DFT results

Q: What does r²SCAN on r²SCAN+rVV10 geometries give for 2H-WSe2 (P63/mmc) with Zr on 4.17% of the W sites (6.7×10²⁰ cm⁻³) (bulk layered crystal, periodic array of neutral dopants, at the undoped r2SCAN+rVV10 lattice) (remark: not checked against measurements)?
A: The change from spin-orbit coupling in the Fermi level's depth in the band (undoped host with as many holes in rigid bands) is -0.048 eV.